First-principles data

At the optB86b-vdW level, Pt5NiAl9 (P3m1) shows a density of states within about 0.4 eV of the Fermi level of 0.207 states/eV per atom. According to DFT (PBEsol), HfZr2TiMo2O12 (P1) has a formation energy of -2.86 eV/atom. At the DFT (r2SCAN) level, Zr incorporated on the Cd sublattice (ZrCd) in stannite SnCdCu2Te4 (substitution level 1/4) shows a lattice constant a of 6.290 Å, a lattice constant c of 12.39 Å, a mean distance from the doped site to its 4 nearest neighbours of 2.763 Å and a change in volume per atom of 1.049 %. At the DFT (r2SCAN) level, tetragonal In2PdPtBa (100) (P4/nmm) (4.7 Å thick layer) shows a work function of 2.86 eV. According to DFT (PBEsol), orthorhombic InNiMg (100) (Pnma) (8.5 Å thick layer) has a density of states within about 0.2 eV of the Fermi level of 0.710 states/eV per atom. According to DFT (PBEsol), tetragonal AuNi2MgN (P4/mmm) has a formation energy of -0.26 eV/atom. According to HSE06@PBE, a sheet of Sn3S4Se2 (C2/m) (2 layers) has an electron affinity of 5.00 eV. According to r²SCAN+rVV10, Te incorporated on the Fe sublattice (TeFe) in rhombohedral FeLa2LiO6 (R-3) (substitution level 1/4) (remark: not the ground state) has a net spin moment of the cell of 8 μB and a largest spin moment on one atom of 2.215 μB.